Simulation summary

With r2SCAN, we obtain for tetragonal TaNb2Fe [I4/mmm] a per-atom electron population of the occupied Ta(5d) states of 4.0, a Ta 5d-band center vs. EF (occupied states) of -2.14 eV, a per-atom electron population of the occupied Nb(4d) states of 4.3, a Nb 4d-band center vs. EF (occupied states) of -2.04 eV, a per-atom electron population of the occupied Fe(3d) states of 6.8 and a Fe 3d-band center vs. EF (occupied states) of -2.22 eV.
With r2SCAN, we obtain for rhombohedral BiBO3 [R-3c] a per-atom electron population of the occupied Bi(6s) states of 1.9, an occupied Bi 6s band centre relative to the VBM of -8.88 eV, a per-atom electron population of the occupied Bi(6p) states of 1.2, an occupied Bi 6p band centre relative to the VBM of -5.12 eV, a per-atom electron population of the occupied B(2p) states of 1.0 and an occupied B 2p band centre relative to the VBM of -5.47 eV.